First-principles data

At the HSE06 level, tetragonal MoZr7 (P4/mmm) (in the unit cell of Ta7Mo) shows a calculated band gap of 0.00 eV.

At the r2SCAN level, tetragonal Ba2SeH2 (I4/mmm) shows a calculated band gap of 2.48 eV.